Computed values

We ran HSE06 on Al_{Ge} in GeN2SiV4 [P-6m2] (on 1 of 4 sublattice sites) and found that its electronic density of states near the Fermi level (within about 0.4 eV) is 0.542 states/eV per atom.
When In_{Si} in manganese iron silicide (MnFe2Si) [Fm-3m] (on 1 of 8 sublattice sites) is calculated with HSE03 (remark: doubtful: the result may owe much to the strain of another method's geometry), the electronic density of states near the Fermi level (within about 0.4 eV) is 0.513 states/eV per atom, the spin polarization near the Fermi level is -43.73 %, the net spin magnetization integrated over the cell is 65.66 μ_B and the maximum local spin moment is 3.432 μ_B.
We ran r²SCAN on HfPd6Ag intermetallic [P4/mmm] and found that its electronic density of states near the Fermi level (within about 0.4 eV) is 0.737 states/eV per atom.
We ran PBEsol on Ir_{Nb} (5-fold site) in γ-N3Nb4 (on 1 of 20 sublattice sites) and found that its electronic density of states near the Fermi level (within about 0.4 eV) is 0.439 states/eV per atom.